First-principles data

Tl₃Ni₂F₇ (Cmmm, no. 65); r2SCAN+U+rVV10; shortest Ni–F bond length: 1.96 Å; shortest Tl–F bond length: 2.85 Å
CuAlTeSe (I2₁2₁2₁, no. 24); r2SCAN; shortest Al–Se bond length: 2.44 Å; shortest Cu–Se bond length: 2.46 Å; shortest Cu–Te bond length: 2.56 Å
AgI2 (P-1); r2SCAN+rVV10; shortest Ag–I bond length: 2.82 Å
Magnéli phase V₆O₁₁; r2SCAN+U; shortest V–O bond length: 1.71 Å
MnRuSe₂ (P-4m2, no. 115); r2SCAN+rVV10; shortest Mn–Se bond length: 2.45 Å; shortest Ru–Se bond length: 2.45 Å
Ge₂Te₃ (R-3m, no. 166); r2SCAN+rVV10; shortest Ge–Te bond length: 2.78 Å
Sr2CuMnO3S (P4/nmm); r2SCAN; shortest Mn–O bond length: 1.94 Å; shortest Cu–S bond length: 2.39 Å; shortest Sr–O bond length: 2.45 Å
BaCaZn (Cmcm); r2SCAN+rVV10; shortest Zn–Zn distance: 2.61 Å; shortest Ca–Zn bond length: 3.12 Å; shortest Ba–Zn bond length: 3.46 Å
ZrTe2 (P63mc); r2SCAN+rVV10; shortest Zr–Te bond length: 2.90 Å
Ba₄Zr₃O₁₀ (I4/mmm, no. 139); r2SCAN; shortest Zr–O bond length: 2.09 Å; shortest Ba–O bond length: 2.64 Å
SnVO₄ (Cmmm, no. 65); r2SCAN+U; shortest V–O bond length: 1.89 Å; shortest Sn–O bond length: 2.05 Å
GeV₂O₆ (P-1, no. 2); r2SCAN; shortest V–O bond length: 1.83 Å; shortest Ge–O bond length: 1.88 Å
NbMnP (Pnma, no. 62); r2SCAN; shortest Mn–P bond length: 2.34 Å; shortest Nb–P bond length: 2.57 Å
AgHg₂InSe₄ (I-42m, no. 121); r2SCAN+rVV10; shortest In–Se bond length: 2.60 Å; shortest Ag–Se bond length: 2.63 Å; shortest Hg–Se bond length: 2.67 Å
Ta₂S (P4/nmm, no. 129); r2SCAN+rVV10; shortest Ta–S bond length: 2.53 Å
Mn₂CrO₅ (P2/c, no. 13); r2SCAN+U; shortest Mn–O bond length: 1.82 Å; shortest Cr–O bond length: 1.94 Å
BaAg₂SiSe₄ (I-42m, no. 121); r2SCAN+rVV10; shortest Si–Se bond length: 2.27 Å; shortest Ag–Se bond length: 2.69 Å; shortest Ba–Se bond length: 3.36 Å
AgGaTe₂ (I-42d, no. 122); r2SCAN+rVV10; shortest Ga–Te bond length: 2.63 Å; shortest Ag–Te bond length: 2.77 Å
La₂O₂Se (P-3m1, no. 164); r2SCAN; shortest La–O bond length: 2.40 Å; shortest La–Se bond length: 3.14 Å
RbNa₂TmF₆ (R3, no. 146); r2SCAN; shortest Tm–F bond length: 2.14 Å; shortest Na–F bond length: 2.21 Å; shortest Rb–F bond length: 2.69 Å
C₉H₄ClErN₂O₈ (P-1, no. 2); r2SCAN+rVV10; shortest Er–O bond length: 2.17 Å
ZrSnS₄ (Pmn2₁, no. 31); r2SCAN+rVV10; shortest Sn–S bond length: 2.56 Å; shortest Zr–S bond length: 2.56 Å
Ga2GeO4 (Ama2); r2SCAN; shortest Ga–O bond length: 1.78 Å; shortest Ge–O bond length: 1.91 Å
Bi₂GeTe₄ (R-3m, no. 166); r2SCAN+rVV10; shortest Ge–Te bond length: 3.00 Å; shortest Bi–Te bond length: 3.05 Å